First-principles data

formula, symmetry, system, functional, remark, ¹¹⁵In hyperfine A-tensor eigenvalue with the smallest absolute value [MHz], principal ¹¹⁵In hyperfine coupling constant of intermediate magnitude [MHz], A(¹¹⁵In) principal value (largest in magnitude) [MHz]
bixbyite In2O3, Ia-3, "Mg on In's site next to Ti on In's site, charge +1, spin 1/2, on the In site with 6 O at a mean 2.18 Å and the In site with 6 O at a mean 2.19 Å, about C1 symmetry, nucleus: In with 5 O at 2.10 to 2.20 Å, 2.63 Å from the atom with the most spin", HSE06, "a lower, rearranged state exists; the isotropic part lacks core polarization", -123, -126, -127
InGaZnO4, P2/m, "vacancy of O, Ga and Zn ordered in rows, charge +1, spin 1/2, on the O site with 3 In and 1 Zn at a mean 2.12 Å, about Cs symmetry, nucleus: In with 5 O at 2.12 to 2.22 Å, 3.42 Å from the atom with the most spin, mean of 2 alike", HSE06, this charge is never the stable one; the isotropic part lacks core polarization, 783, 785, 860
β-Ga2O3, C2/m, "In on Ga's site next to Mg on Ga's site, charge +1, spin 1, on the Ga site with 6 O at a mean 2.00 Å and the Ga site with 6 O at a mean 2.00 Å, about C1 symmetry, nucleus: In with 6 O at 2.07 to 2.20 Å, part of the defect, 3.66 Å from the atom with the most spin", HSE06, the isotropic part lacks core polarization, -3.00, -3.75, -4.01